Simulation summary

| Crystal | Space group | Case | Method | Remark | Result |
|---|---|---|---|---|---|
| HI adsorbed on the (111) face of rhodium with an existing adlayer of 1.9 EtCp/nm² | - | 1.57 nm² surface supercell | rev-vdW-DF2 | this method missed its lab check on clean surfaces | ΔE_ads (negative for stable adsorption) -0.55 eV |
| elementary step HCOOH* ⟶ HCOO* + H* on a Ru(0001) surface precovered with trimethylenemethane, C(CH2)3, at 2.9 nm⁻² | - | 1.02 nm² cell, tmm: trimethylenemethane | RPBE//rev-vdW-DF2 | not checked against measurements | reaction energy E_rxn, non-interacting separate adsorbates -0.98 eV |
| bare β-Si3N4(0001) | - | etch step Br2(g) → Br (on 1 N and 1 Si) + Br (on 1 Si) (Br2 breaking its Br-Br bond), 1.50 nm² cell | rev-vdW-DF2//r²SCAN+rVV10 | not checked against measurements; a lower path may exist; the surface is metastable, as it has a lower form | activation energy Ea with respect to the adsorbed reactant state 0.55 eV; transition-state energy relative to the separated reactants -0.91 eV; backward barrier 0.81 eV |
| cubic scandium trialuminide | Pm-3m | randomly placed Zr atoms on Sc sites, 12.0 defects per 100 lattice sites, i.e. 48% of the Sc sublattice | DFT (PBEsol) | - | closest Zr···Zr contact 4.06 Å; shortest Zr–Sc distance 4.06 Å; shortest Zr–Al distance 2.87 Å; closest Sc···Sc contact 4.07 Å; shortest Sc–Al distance 2.86 Å; closest Al···Al contact 2.85 Å |
| orthorhombic B4Nb3 | Immm | grain-boundary-free, perfectly rough surfaces (p = 0), orientationally averaged | RPBE + a Boltzmann size-effect model | not checked against measurements; its bulk resistivity comes from a calculation that missed its lab check | square-wire resistivity at 295 K and 5 nm linewidth 31.2 micro-ohm cm; square-wire resistivity at 295 K and 10 nm linewidth 20.6 micro-ohm cm; square-wire resistivity at 295 K and 20 nm linewidth 15.3 micro-ohm cm; square-wire resistivity at 295 K and 50 nm linewidth 12.2 micro-ohm cm |
| Cl2 adsorbed on an α-cristobalite SiO2(101) slab carrying 4.9 F per nm² | - | adsorbed as the whole molecule, 0.61 per square nanometre | RPBE-D3//r²SCAN+rVV10 | not checked against measurements | binding energy to the surface (negative if bound) -0.22 eV |
| CH3O adsorbed on Mo(321) precovered with 6.3 Br per nm² | - | 1.11 nm² cell | rev-vdW-DF2 | - | net charge of the adsorbed species by Bader analysis -0.55 e; adsorbate-induced work function change -0.23 eV; highest adsorbate normal-mode frequency (harmonic approximation) 3021 1/cm |
| aqueous H2O2 with NH3 oxidizing the Ge-Ge bond of the germanium model cluster GeH2(OH)-GeH3 | - | 3 more explicit waters, c(etchant) = 1 mol/L, etchant preassembled, oxidation in one step | B3LYP-D4/C-PCM | this method missed its lab check; ωB97M-V's barriers for Ge and SiGe are far above those from measured etch rates | Gibbs free energy at 25 °C of the upper point relative to the lower point (points taken from the ωB97M-V barrier) 99.9 kJ mol⁻¹ |
| reaction Ni(iPr-dad)2(g) + SiH4(g) → NiSi(s) + 2 iPr-dad(g) + 2 H2(g) | - | iPr-dad: 1,4-diisopropyl-1,4-diazabutadiene | r²SCAN+rVV10//rev-vdW-DF2 | this method missed its lab check, putting depositions too far uphill | ZPE-uncorrected reaction energy (electronic energies only) -0.23 eV; ΔG_rxn (200 °C, each gas at 1 bar) -1.89 eV; ΔG_rxn (300 °C, each gas at 1 bar) -2.21 eV; ΔG_rxn (400 °C, each gas at 1 bar) -2.53 eV |
| interstitial O in a non-crystalline In-Ga-Zn mixed oxide (In:Ga:Zn = 1:4:1 by moles of metal) | - | site whose q = 0 relaxed structure is a peroxide, cation distances 1.92 Å (Ga) and 1.95 Å (Ga) for one O, 2.03 Å (Ga) and 2.06 Å (Zn) for the other | DD-PBE0 | a learned potential made the glass; not checked against measurements, and a related check on crystals missed; a single hole may be bound too weakly; one site in one model; includes a lasting rearrangement of the glass | Ec − ε(0/-) 1.28 eV; Ec − ε(-/2-) 2.09 eV; ε(-/2-) − Ev 2.07 eV |
| clean (001) face of TiSi2 in the C54 structure | - | O atom (in C6MoO5; bonded to C, and to Ti of the surface) of reacted Mo(CO)6 (split into C6MoO5 (on Si and Ti) and O (on Si and Ti)), 0.64 nm⁻² coverage | r²SCAN ΔSCF on r²SCAN+rVV10 geometries | its lab check passed, but had no case like this; the thin slab distorts; the surface is metastable, as it has a lower form; other products may be lower | O 1s core-level binding energy relative to EF (calibrated against one experimental peak) 533.16 eV |
| TiAl | P4/mmm | L10 structure, in uniaxial strain normal to (001), lateral lattice held | r2SCAN meta-GGA | not checked against measurements; run without spin, though a magnetic state lies lower at the highest stress; in r2SCAN an instability sets in before the peak | ideal strength under uniaxial strain (first maximum of the true stress) 29.0 GPa; nominal tensile strain at the stress maximum 36 %; ratio of theoretical strength to longitudinal modulus 0.157 |
| bare Co(0001) | - | reaction AlMe2(OiPr) → AlMe(OiPr)* + Me* (dissociative adsorption), 0.84 nm² cell | RPBE//r²SCAN+rVV10 | r2SCAN+rVV10 missed its lab check on barriers; a higher saddle may lie on the way; the saddle covers only a later part of the step | barrier height with respect to the start of the path 0.00 eV; transition-state energy relative to the separated reactants -0.07 eV |
| thermal atomic layer deposition of W on W(110) from WCl6 and H2O, with WCl6 dosed first | - | doses: 10 Pa for 2 s then 100 Pa for 10 s, with 5 s purges | a mean-field microkinetic model on r²SCAN+rVV10//rev-vdW-DF2 (worse than guessing on published processes) | this model missed its lab check; saturation is unsure, as dense layers rebuild the surface; no growth of W, with solid W17O47 favoured; that may be false, as this functional puts deposition too far uphill | net W deposition per ALD cycle at 200 °C 0.00 atoms/nm²; net W deposition per ALD cycle at 300 °C 0.00 atoms/nm²; net W deposition per ALD cycle at 400 °C 0.00 atoms/nm² |
| beta-Ga2O3 | C2/m | Pb on Ga's site, octahedral Ga site, charge +1, no free-carrier scattering, averaged over directions | PBEsol (partly with r²SCAN force constants) + T-matrix and Boltzmann transport | the same calculation in r2SCAN missed its lab check on dopants that give free carriers; the defect's scattering is probably a little low | n_defect for a 10% reduction in κL at 300 K 2.6e+19 per cm³; n_defect for a 50% reduction in κL at 300 K 5.5e+20 per cm³ |
| magnesium monoxide | - | Sc_{Mg}-Sc_{Mg} pair, charge 0, S = 1, approximately D2h symmetry | PBEsol on HSE06 geometries | - | total net spin on magnesium atoms 0.17 electrons; total net spin on oxygen atoms 0.39 electrons; total net spin on scandium atoms 1.44 electrons |
| HfO2 (amorphous, 6.7 surface OH per nm²) | - | C atom (in C6H17HfN2O; bonded to 3 H and C; one of 2 alike) of the adsorbed product of the step O-Hf(NEtMe)3* + H2O → O-Hf(NEtMe)2(OH)* + HNEtMe (earlier: Hf(NEtMe)4 binds at O-H and loses NEtMe as HNEtMe), 0.84 nm⁻² coverage | PBEsol ΔSCF on r²SCAN+rVV10 geometries | not checked against measurements; one small patch, and a learned potential made the glass; the product may have lower forms | C 1s binding energy shift relative to C bonded to 3 H and one C in gas-phase Hf(NEtMe)4 -0.98 eV |
| cubic boron nitride | F-43m | Vac_{B}-H_{i} pair, charge 0, spin 1, about C3v symmetry, nucleus: B with 4 N at 1.56 Å, 2.89 Å from the atom with the most spin, mean of 3 alike | HSE06 hybrid DFT | in a test radical the isotropic part was over 25% off the all-electron value | boron-11 hyperfine tensor eigenvalue closest to zero -0.40 MHz; intermediate-magnitude principal value of the ¹¹B hyperfine tensor -1.42 MHz; ¹¹B hyperfine tensor eigenvalue of largest magnitude -1.63 MHz; part of the ¹¹B hyperfine constant a_iso due to core-electron spin polarization 0.12 MHz |
| OH-terminated m-ZrO2(001) (7.5 bridging OH nm⁻²) | - | surface O atom (bonded to 2 Zr, and to Ta of the adsorbate; 0.6 Å below the adsorbate-free surface's top heavy atom; one of 2 alike) beside the adsorbed product of the step O-H* + Ta(NtBu)(NEt2)3 → O-Ta(NtBu)(NEt2)2* + HNEt2, 0.93 nm⁻² coverage | r²SCAN ΔSCF on r²SCAN+rVV10 geometries | its lab check passed, but had no case like this; the product may have lower forms | O 1s BE (vs. E_vac of the adsorbate-free surface, one-point calibration to experiment) 534.66 eV; O 1s relative binding energy (substrate line set to zero) -0.36 eV; initial-state component of the O 1s binding energy shift with respect to the substrate line -0.38 eV; final-state contribution to the O 1s core-level shift relative to the substrate peak 0.02 eV |
| amorphous InGaZnO4 with a low mass density of 4.75 g cm⁻³ | - | O atom (neighbours In at 2.00 Å (which has 5 O), In at 2.07 Å (6 O), In at 2.09 Å (5 O)), quenched, defect-free, sample ID 5, 1 eV broadening applied, energy calibrant: measured ZnO peak | LAK with a full core hole on r²SCAN geometries | not checked against measurements; a learned potential made the glass | absolute height of the 1st of 2 peaks in the oxygen K-edge absorption spectrum 0.89 Mb; absolute height of the 2nd of 2 peaks in the oxygen K-edge absorption spectrum 0.63 Mb |
| cubic yttrium sesquioxide | Ia-3 | point defect Fe_{Y}, charge +1, spin 2, on the Y site with 6 O at a mean 2.28 Å, about Ci symmetry, nucleus: Y with 6 O at 2.22 to 2.39 Å, 3.43 Å from the atom with the most spin, mean of 2 alike | r²SCAN on HSE06 geometries | hardly checked against measurements for such a metal; the isotropic part lacks core polarization | ⁸⁹Y isotropic hyperfine coupling constant -1.88 MHz; ⁸⁹Y uniaxial hyperfine constant (A∥ − a_iso)/2 -0.29 MHz |
| cubic columbium carbide | Fm-3m | point defect Os_{C} | PBEsol on r²SCAN geometries | not checked against measurements; the ideal crystal is unstable in this method | defect formation energy of dissolved Os, carbon chemical potential from diamond, Os from its bulk 6.23 eV |
| amorphous Ga-Zn oxide (Ga:Zn = 1:1) | - | O atom (bonded to 2 Ga and 1 Zn; 3.72 Å from the defect) at an O vacancy (charge +2; the missing O was bonded to 1 Ga and 2 Zn; nearest metals Zn at 2.5 Å, Zn at 2.5 Å, Ga at 2.8 Å, Ga at 3.1 Å and Ga at 3.4 Å) | r2SCAN meta-GGA | not checked against measurements; a learned potential made the glass; includes a lasting rearrangement of the glass; without the cell's charged background, about 0.2 eV higher per unit of positive charge; with the core hole its sign may differ | O 1s binding energy shift without final-state effects, relative to the O average in the defect-free film 0.01 eV; initial-state contribution to the O 1s binding energy shift, referenced to the same atom with no defect present -0.07 eV |
| 2H polytype of WSe2 (P63/mmc) with bromine replacing 6.25% of the selenium (2.0×10²¹ dopant atoms per cm³) | - | bulk layered structure, periodically repeated neutral impurities, r2SCAN+rVV10 lattice of the pure host, spin-orbit coupling not included | TASK on r²SCAN+rVV10 geometries | the same calculation in HSE06 missed its lab check | computed bandgap shift of the undoped host with the same number of added electrons and a uniform compensating background -0.019 eV |